Ba4Ti2IrO10 (space group Cmce) | r²SCAN | average Bader volume of Ba 23.0 Å3 | average Bader volume of Ti 7.0 Å3 | average Bader volume of Ir 11.8 Å3 | average Bader volume of O 13.6 Å3
RbPbInCl6 (space group P-31c) | r2SCAN+rVV10 | average Bader volume of Rb 28.9 Å3 | average Bader volume of Pb 24.9 Å3 | average Bader volume of In 13.6 Å3 | average Bader volume of Cl 35.3 Å3
Fr2SnTe2Se (space group C2/m) | r2SCAN+rVV10 | average Bader volume of Fr 46.6 Å3 | average Bader volume of Sn 24.1 Å3 | average Bader volume of Te 57.6 Å3 | average Bader volume of Se 42.1 Å3
hexagonal magnesium manganese phosphide MgMn6P4 (space group P-6m2) | r²SCAN | average Bader volume of Mg 5.5 Å3 | average Bader volume of Mn 10.8 Å3 | average Bader volume of P 17.8 Å3
Pd6PtZn (space group Fm-3m) | r²SCAN | average Bader volume of Pd 15.0 Å3 | average Bader volume of Pt 16.7 Å3 | average Bader volume of Zn 11.2 Å3
α-Hg2MoO4 (space group C2/c) | r2SCAN+rVV10 | average Bader volume of Hg 23.9 Å3 | average Bader volume of Mo 9.2 Å3 | average Bader volume of O 13.7 Å3
monoclinic zirconium titanium rhodium arsenide Zr2TiRh4As4 (space group Pm) | r²SCAN | average Bader volume of Zr 13.5 Å3 | average Bader volume of Ti 10.6 Å3 | average Bader volume of Rh 18.1 Å3 | average Bader volume of As 19.2 Å3
orthorhombic samarium cobalt boride Sm2Co5B2 (space group Cmcm) | r²SCAN | average Bader volume of Sm 16.3 Å3 | average Bader volume of Co 12.8 Å3 | average Bader volume of B 8.4 Å3
CeAuBr6 (space group C2/m) | r2SCAN+rVV10 | average Bader volume of Ce 18.8 Å3 | average Bader volume of Au 21.4 Å3 | average Bader volume of Br 36.9 Å3
monoclinic Sr-Mg-Rh compound Sr4MgRh (space group C2/c) | r²SCAN | average Bader volume of Sr 28.8 Å3 | average Bader volume of Mg 71.5 Å3 | average Bader volume of Rh 40.7 Å3
KLuO2 (space group R-3m) | r²SCAN | average Bader volume of K 17.9 Å3 | average Bader volume of Lu 12.1 Å3 | average Bader volume of O 15.4 Å3
monoclinic MgV2O2F6 (space group C2) | r2SCAN+U | average Bader volume of Mg 5.5 Å3 | average Bader volume of V 7.0 Å3 | average Bader volume of O 13.6 Å3 | average Bader volume of F 14.7 Å3
rhombohedral AuSbAs2 (space group R3m) | r²SCAN | average Bader volume of Au 22.5 Å3 | average Bader volume of Sb 22.7 Å3 | average Bader volume of As 20.4 Å3
orthorhombic Cs2CdCl3F (space group Immm) | r2SCAN+rVV10 | average Bader volume of Cs 36.7 Å3 | average Bader volume of Cd 15.3 Å3 | average Bader volume of Cl 32.0 Å3 | average Bader volume of F 17.2 Å3
trigonal SrGeSeO6 (space group P312) | r²SCAN | average Bader volume of Sr 17.5 Å3 | average Bader volume of Ge 6.1 Å3 | average Bader volume of Se 6.3 Å3 | average Bader volume of O 13.9 Å3
monoclinic strontium gadolinium bismuth oxide Sr2GdBiO6 (space group P2_1/c) | r²SCAN | average Bader volume of Sr 17.0 Å3 | average Bader volume of Gd 14.2 Å3 | average Bader volume of Bi 12.4 Å3 | average Bader volume of O 15.1 Å3
tetragonal Sr-Ni-In compound SrNiIn5 (space group P4/mmm) | r²SCAN | average Bader volume of Sr 18.4 Å3 | average Bader volume of Ni 16.9 Å3 | average Bader volume of In 26.5 Å3
hexagonal Ce-Rh-Pb compound CeRhPb (space group P-62m) | r²SCAN | average Bader volume of Ce 20.9 Å3 | average Bader volume of Rh 22.9 Å3 | average Bader volume of Pb 25.3 Å3
orthorhombic Cs2CdGeS4 (space group Fddd) | r2SCAN+rVV10 | average Bader volume of Cs 40.3 Å3 | average Bader volume of Cd 20.1 Å3 | average Bader volume of Ge 12.6 Å3 | average Bader volume of S 35.3 Å3
monoclinic scandium tantalum niobium carbide ScTaNb2C4 (space group P2/m) | r²SCAN | average Bader volume of Sc 8.6 Å3 | average Bader volume of Ta 11.0 Å3 | average Bader volume of Nb 10.9 Å3 | average Bader volume of C 12.4 Å3
hexagonal lanthanum cobalt telluride La3CoTe (space group P6_3/m) | r2SCAN+rVV10 | average Bader volume of La 27.9 Å3 | average Bader volume of Co 20.9 Å3 | average Bader volume of Te 38.5 Å3
Y2Au6In (space group P-3m1) | r²SCAN | average Bader volume of Y 15.7 Å3 | average Bader volume of Au 23.7 Å3 | average Bader volume of In 17.0 Å3
KAlBr6 (space group P1) | r2SCAN+rVV10 | average Bader volume of K 22.3 Å3 | average Bader volume of Al 5.3 Å3 | average Bader volume of Br 39.8 Å3
tetragonal Fe-Ni-Zn compound FeNiZn2 (space group P4/mmm) | r²SCAN | average Bader volume of Fe 12.6 Å3 | average Bader volume of Ni 11.9 Å3 | average Bader volume of Zn 12.0 Å3